Computed values

Within GFN1-xTB (tight binding), In7NP6 (space group Imm2) (remark: without LO-TO splitting) is found to have an ω_max(Γ) of 407 cm^-1.